Calculations on the aqueous reaction of water with the SiO2 model cluster Si(OH)3-OSi(OSiH3)3 that breaks the Si–O bond (neat H₂O, associative path, 3 added explicit H₂O) with ωB97M-V/SMD//B3LYP-D4 (remark: this method missed its lab check) yield an activation free energy at 25 °C (largest rise from the reactants or any earlier minimum) of 77.1 kJ mol⁻¹ and a log10(k_Eyring/s⁻¹) per bond at 25 °C in pure water of -0.7.

With r²SCAN, we obtain for an interstitial Ge solute atom in amorphous Si:H with c_H = 10 at.% (q = +2, midgap Fermi level, mean over the most stable site in each supercell) (remark: not checked against measurements; a learned potential made the glass; charge or spin leaves the guest in some cells) a solution energy with respect to elemental bulk Ge of 0.67 eV and a solution energy referenced to the isolated Ge atom of -3.21 eV.

Calculations on a Cl atom (bonded to Si, and to Si of the surface; Cl-Si 2.48 Å, Cl-surface Si 2.08 Å) of intact adsorbed Si2Cl6 on adsorbate-free β-Si3N4(0001) (θ = 0.67 nm⁻²) with PBEsol ΔSCF on r2SCAN+rVV10 geometries (remark: its lab check passed, but had no case like this; the surface is metastable, as it has a lower form; partly dissociated, with a bond stretched by over 18%; at best metastable, as a reacted form is lower) yield a Cl 2p3/2 binding energy (referenced to the vacuum level of the adsorbate-free surface, calibrated to one measured line) of 205.48 eV.

Calculations on an Ag_i center in α-aluminum(III) oxide (space group R-3c) (charge +2, spin 1/2, about Ci symmetry, nucleus: O with 4 Al at 1.85 to 1.98 Å, 4.63 Å from the atom with the most spin, mean of 2 alike) with HSE06 yield a ¹⁷O A-tensor eigenvalue of smallest magnitude of -1.01 MHz, an intermediate-magnitude principal value of the ¹⁷O hyperfine tensor of -1.04 MHz, an oxygen-17 hyperfine interaction tensor eigenvalue farthest from zero of -4.33 MHz and a core correction A_1c to the ¹⁷O Fermi-contact hyperfine coupling of 0.79 MHz.

With rev-vdW-DF2, we obtain for the elementary step SiH3CH3* → SiH2CH3* + H* on the Si termination of tetragonal WSi2(112) at 8.0 nm⁻² Cl precoverage (slab cell with a surface area of 1.24 nm²) (remark: the layer has a lower arrangement that the search missed; the surface itself rearranges; counts from the reactant's rearranged layer; the top may be too high, as its layer is in a higher form than the reactant's; may include a further rebuilding of the surface) a length of the breaking Si-H bond in the transition state of 2.12 angstrom, a magnitude of the imaginary frequency at the transition state in the rigid-slab approximation of 747 1/cm, a net Bader charge of the adsorbate at the transition state of -0.18 e and a ΔE_ZPE‡ for the forward reaction of -0.04 eV.

With r2SCAN+rVV10, we obtain for the reaction ZrBr2* + F* + SiBr4(g) → ZrBr3* + SiFBr3(g) at a top Zr atom (originally bonded to 6 F; already out on the surface, 6.4 Å from its lattice site) on fluorinated m-ZrO2(-111), F areal density 18.0 × 10¹⁴ cm⁻² (1.33 nm² cell of a rebuilt version of the surface) (remark: not checked against measurements; the surface has many rebuilt forms, and lower ones may exist; the surface is metastable, as it has a lower form) a ΔE of ligand uptake of -0.30 eV.

With r²SCAN, we obtain for C trapped at a vacancy of Zr in ZrB2 (space group P6/mmm) (C next to 3 B, host B displaced off the lattice sites) (remark: not checked against measurements) an E_b of interstitial C to the vacancy (no ZPE, E_b > 0 for attraction) of 1.04 eV and an E_b of interstitial C to the vacancy (with ZPE, E_b > 0 for attraction) of 1.09 eV.

Calculations on the gas-phase protolysis TiH2CpCl + H2 → TiH3Cp + HCl with PW6B95-D3(BJ)//ωB97X-D3(BJ) (remark: the same calculation in ωB97M-V missed its lab check on transition metals' reaction enthalpies) yield an enthalpy of reaction at 298 K of 208.7 kJ mol⁻¹.

With RPBE//rev-vdW-DF2, we obtain for H2* → 2 H* on NH-precovered Mo(110) (12.5 NH/nm²) (slab cell with a surface area of 1.12 nm²) (remark: not checked against measurements) a reaction energy with each species adsorbed separately of -0.44 eV.

With r²SCAN, we obtain for an O atom (bonded to 2 In, 1 Ga and 1 Zn; 3.58 Å from the defect) at an O vacancy (charge +2; the missing O was bonded to 1 In, 2 Ga and 1 Zn; nearest metals Zn at 2.4 Å, Ga at 2.5 Å, In at 2.8 Å, Ga at 2.9 Å and Ga at 3.5 Å) in In-Ga-Zn oxide (amorphous, 3:2:1 metal atomic ratio) (remark: not checked against measurements; a learned potential made the glass; without the cell's charged background, about 0.2 eV higher per unit of positive charge; with the core hole its sign may differ) an initial-state O 1s core-level shift (CLS) from the mean O binding energy in the defect-free film of 0.38 eV and an initial-state contribution to the O 1s binding energy shift, referenced to the same atom with no defect present of 0.15 eV.

Calculations on a Br_N center in InN (indium mononitride) with DD-RSH-CAM + a hydrogenic model with r2SCAN's band mass (remark: an unsure finite-size correction; this method missed its lab check) yield a (2+/+) thermodynamic transition level above the valence band edge of 0.66 eV, a (2+/+) thermodynamic transition level below the conduction band edge of 0.02 eV, a (+/0) thermodynamic transition level above the valence band edge of 0.68 eV and a (+/0) thermodynamic transition level below the conduction band edge of 0.00 eV.

With HSE06, we obtain for V_Si near the SiO2/4H-SiC(1-100) interface (depth 1.1 Å on the 4H-SiC side of interface 2, 3C+1O coordination) (remark: one site in one model; includes a wider rearrangement of the stack; its rebonding leaves an atom further out short of a bond; not converged with the cell's size; a broken-symmetry spin state; this method missed its lab check) a trap energy E_T − E_V for the -2/-3 transition, with E_V of 4H-SiC of 2.85 eV, a (-2/-3) level below E_C of 4H-SiC of 0.29 eV, a -2/-3 CTL referenced to the VBM of amorphous SiO2 of 5.34 eV and a trap depth below the conduction band of amorphous SiO2, -2/-3 transition of 2.13 eV.

With r2SCAN on HSE06 geometries, we obtain for a nearest-neighbor Te_P–O_P pair in GaP (gallium monophosphide) (charge +1, spin 1/2, about C1 symmetry, nucleus: Ga with 4 P at 2.36 Å, 3.87 Å from the atom with the most spin, the lower in isotropic coupling's size of 2 such) (remark: this charge is never the stable one; the isotropic part lacks core polarization; in a test radical the isotropic part was over 25% off the all-electron value) a ⁶⁹Ga isotropic hyperfine coupling of 107 MHz and an axial hyperfine coupling constant b of ⁶⁹Ga (with A∥ = a + 2b) of 5.23 MHz.

With r2SCAN with semicore states, we obtain for an O atom (bonded to 3 In and 1 Zn at 2.12 to 2.30 Å) in amorphous indium-zinc oxide (2:1 In:Zn) (non-defective cell, melt-quench realization 6) (remark: such values missed their lab check; a learned potential made the glass) a ¹⁷O QCC (C_Q) of 2.12 MHz.

Calculations on the reaction O-H* + ZrBr4 → O-ZrBr3* + HBr (first ligand exchange) on α-cristobalite SiO2(101) with a single-silanol surface concentration of 4.9 × 10¹⁴ cm⁻² (A_cell = 1.63 nm²) with r2SCAN+rVV10 yield a length of the new zirconium–oxygen bond in the reaction product of 1.92 angstrom.

With rev-vdW-DF2, we obtain for hydrogen-assisted abstraction RhCl(CO)2* + H* → Rh(CO)2* + HCl* on Rh(211) precovered with 11.2 H per nm² (slab cell with a surface area of 1.07 nm²) (remark: this method missed its lab check on clean surfaces' barriers; the barrier may be too low, as DFT didn't follow the whole path; DFT didn't follow the whole path) an energy barrier measured from the isolated adsorbed reactants of 1.36 eV.